Calculations on a Zn atom (bonded to 5 O at 1.94 to 2.15 Å) in non-crystalline In-Zn oxide of metal composition In:Zn = 1:3 (quenched, defect-free, sample ID 2) with HSE06 on r2SCAN geometries (remark: such values missed their lab check; a learned potential made the glass) yield a C_Q (e²qQ/h) of ⁶⁷Zn of -14.6 MHz.
Calculations on an O atom (bonded to 1 Ga and 2 Zn at 1.83 to 1.92 Å) in non-crystalline Ga-Zn oxide of metal composition Ga:Zn = 5:1 (quenched, defect-free, sample ID 2) with HSE06 on r2SCAN geometries (remark: such values missed their lab check; a learned potential made the glass) yield a ¹⁷O NMR quadrupolar coupling parameter C_Q of 4.48 MHz.
Calculations on the [001] step on the (110) surface of MoSi₂ (C11b structure, unreconstructed, one layer high, from the vicinal (530) surface with terraces 9.0 Å wide) with DFT (PBEsol) yield a drop in ledge energy per repeat length on geometry optimization of 161 meV, an additional missing neighbours per period along the step compared with the terraces (within 3.13 Å) of 6, a periodicity L along the step direction of 7.82 Å and a step height of 2.26 Å.
With CCSD(T)//ωB97X-D3(BJ), we obtain for electron-attachment-induced CH₂F loss from gas-phase CH₂FCF₃ giving CF₃⁻ (parent molecule: 1,1,1,2-tetrafluoroethane) (remark: not checked against measurements) an Eth (thermochemical, 0 K) of 2.42 eV.
Calculations on a Si dopant on a Cd site (SiCd) in zinc blende CdS with DD-RSH-CAM (remark: this charge state isn't settled) yield a dNN(Si–S) at q = +2 of 2.17 Å and an off-center displacement of Si (charge state +2) of 0.01 Å.
With r2SCAN meta-GGA, we obtain for an O atom (bonded to 1 In and 2 Ga; 2.24 Å from the defect) at an O vacancy (charge 0; the missing O was bonded to 1 In, 2 Ga and 1 Zn; nearest metals In at 1.2 Å, Ga at 1.7 Å, Ga at 2.3 Å, Zn at 2.6 Å and In at 3.6 Å) in amorphous InGaZnO₄ generated with a cooling rate of 270 K/ps (remark: such values missed their lab check; a learned potential made the glass) a ¹⁷O NMR quadrupolar coupling parameter C_Q of 5.25 MHz and an EFG asymmetry parameter η of 0.49.
With ωB97M-V//ωB97X-D3(BJ), we obtain for gaseous TaCl4(NHtBu) (name: (tert-butylamido)tetrachlorotantalum) a Ta 5d component of the MO hosting the attached electron after geometry relaxation of the anion of 73 %, a Cl 3p component of the MO hosting the attached electron after geometry relaxation of the anion of 16 %, a fraction of the excess-electron orbital not spanned by the occupied free-atom shells at the anion equilibrium geometry of 7 % and an RMS orbital radius of the additional electron in the relaxed negative ion of 1.7 Å.
Calculations on F loss from TaF₅* to give TaF₄* and F* on the N-terminated (101̄1) facet of epsilon-TaN with harmonic transition-state theory on optB88-vdW//rev-vdW-DF2 (remark: the same calculation in rev-vdW-DF2 missed its lab check on barriers; no saddle was found on the path) yield a log₁₀ of the forward rate constant kf (s⁻¹) at 200 °C of 12.4, a log₁₀ of the forward rate constant kf (s⁻¹) at 300 °C of 12.7, a log₁₀ of the forward rate constant kf (s⁻¹) at 400 °C of 12.9, a log10 of the reverse rate constant in s⁻¹ at 300 °C, per site at unit coverages of 3.1 and a log₁₀ of the surface reaction probability per collision from the gas phase at 300 °C of 0.0.
With rev-vdW-DF2//r2SCAN+rVV10, we obtain for the removal of one surface atom as SiBr4(g) on clean p(2×2)-reconstructed Si(100) surface with asymmetric (buckled) dimers after uptake of 5.1 Br atoms/nm² (simulation cell with a 1.18 nm² cross-section parallel to the surface) (remark: not checked against measurements; an upper bound) a ΔE_rem (minimum over sites found, any ligands supplied by the surface) of 5.83 eV.
With rev-vdW-DF2, we obtain for Ti(CH3)Cp2 adsorbed on Al-terminated Al3Ti(110) a net adsorbate charge (Bader partitioning of the electron density) of -0.31 e, a work function shift on adsorption at 1 adsorbate per 1.87 nm² of -0.77 eV and a harmonic ν_max of the adsorbate of 3158 cm⁻¹.
Calculations on the H interstitial (Hᵢ) in monoclinic HfO₂ (in the q = -1 charge state) with HSE06 hybrid DFT yield an on-site force constant of H along the softest direction of 3.2 eV/Å², an on-site force constant of H along the intermediate principal axis of 7.3 eV/Å² and a largest eigenvalue of the on-site force-constant matrix of H of 8.5 eV/Å².
Calculations on CaCo₂Si₂ (I4/mmm) (single-crystalline, (101) top surface, I ∥ [010], specularity parameter p = 0 at all surfaces) with r2SCAN + a Boltzmann size-effect model (remark: not checked against measurements; its bulk resistivity comes from a calculation that missed its lab check) yield an electrical resistivity as a 5 nm thin film at 295 K of 34.4 uOhm cm, an electrical resistivity as a 10 nm thin film at 295 K of 24.4 uOhm cm and an electrical resistivity as a 20 nm thin film at 295 K of 19.0 uOhm cm.